* Tl3Cr2SbSe6 [C2/m]: r²SCAN+rVV10 closest Cr–Se contact distance 2.57 angstrom, closest Sb–Se contact distance 2.80 angstrom, closest Tl–Se contact distance 3.16 angstrom
* rhombohedral Bi6AuRh [R-3]: r²SCAN+rVV10 closest Rh–Bi contact distance 2.71 angstrom, closest Au–Bi contact distance 2.90 angstrom